Simulation summary

With r²SCAN, we obtain for AlW3 in P4/mmm, No. 123 a ΔH_f of 0.13 eV per atom.
Calculations on Zn3LaAs3 (0001) in P-3m1, No. 164 with r²SCAN yield a workfunction of 4.90 eV.
Calculations on NiAg4O in I4/mmm with r²SCAN yield a ΔH_f of -0.22 eV per atom.
With r2SCAN+rVV10, we obtain for Sn2LiNaN2 in Cm, No. 8 a ΔH_f of -0.26 eV per atom.
With r²SCAN, we obtain for the (109) surface of Zr6Pd2Hg in I4/mmm a workfunction of 3.95 eV.
Calculations on Be2Co3Si in P-3m1, No. 164 with r²SCAN yield a magnetic moment of 0.00 μB/atom.
With r²SCAN, we obtain for Ga5ZnNi6 in P-6m2, No. 187 a bulk elastic modulus of 143 GPa.
With r²SCAN, we obtain for Ti3Ge (101) in I-4, No. 82 a surface formation energy of 1.89 J/m2.
Calculations on KCa6O8 in P-1, No. 2 with r²SCAN (remark: the magnetic order is undecided) yield a magnetic moment of 0.07 μB/atom.
Calculations on MnLi3K2O4 in I4_1/acd, No. 142 with r2SCAN+U yield a maximum local magnetic moment of 3.13 Bohr magnetons, a μ_0M of 0.00 T and an energy advantage of parallel spin alignment over the best alternative arrangement of -6 meV per magnetic atom.
With r²SCAN, we obtain for Zr2CaC2O (001) in P4/nmm, No. 129 a workfunction of 1.45 eV.
With r²SCAN, we obtain for Sc4Ge3 in I-43d, No. 220 a magnetic moment of 0.00 μB/atom.
With r2SCAN+rVV10, we obtain for VTiO4 in Pmm2, No. 25 a ΔH_f of -2.94 eV per atom.
With r2SCAN+rVV10, we obtain for Ag5CuPt3 in Cmcm, No. 63 (remark: with spin-orbit coupling) a signed distance to the hull of all other phases (positive above) of 82 meV/atom.
With r²SCAN, we obtain for FeLi3N2 in Ibam, No. 72 a maximum local magnetic moment of 2.97 Bohr magnetons, a μ_0M of 0.00 T and an energy advantage of parallel spin alignment over the best alternative arrangement of -741 meV per magnetic atom.
With r²SCAN, we obtain for Ca2As2O7 (010) in P2_1, No. 4 a surface formation energy of 0.67 J/m2.